DFT results

According to r2SCAN+U, EuI2 (Pnma) has a paramagnetic Curie temperature θp of 2.2 K. Experimentally, EuI2 (monoclinic, P21/c) has a Curie-Weiss temperature of 5 K.

At the r2SCAN+U level, EuMgPb (Pnma) shows a paramagnetic Curie temperature θp of -29 K.

According to r2SCAN, La2VN3 (Immm) has a paramagnetic Curie temperature θp of -79 K.

According to r2SCAN, ZrTi4Co (C2/m) has a paramagnetic Curie temperature θp of 28 K.

At the r2SCAN level, PdVS2 (R-3m) (remark: The state that began with all its spins parallel has lost its moments, and lies 14 meV per spin above this order in r2SCAN, which is far less than parallel spins do in the model. So its spins don't follow the model, and none of these values can be relied on) shows a paramagnetic Curie temperature θp of -433 K.

According to r2SCAN, Mn2AuBr8 (C2/m) has a paramagnetic Curie temperature θp of 116 K.

At the r2SCAN level, VO2Te (C2/m) shows a paramagnetic Curie temperature θp of 174 K.

At the r2SCAN level, Sr3Mn2RhO9 (P-3m1) shows a paramagnetic Curie temperature θp of 120 K.